Computed values

crystal & case & functional & remark & lower bound on the mean static permittivity & lower bound on the static permittivity along a & lower bound on the static permittivity along b & static k value in the c direction \\
\hline
perovskite-phase BaZrO3 with Na occupying 1 of the Ba sites and F occupying 1 of the O sites in 8 formula units & lowest-energy ordering among those sampled, stress-free, SG Amm2, pseudocubic lattice parameters a ≤ b ≤ c, single domain at 0 K under clamped (fixed-strain) conditions & DFT-LDA & the same calculation in r2SCAN+rVV10 missed its lab check; a very soft mode makes the permittivity uncertain along one axis; its symmetry isn't settled & 55 & 59 & 59 & 48.8 \\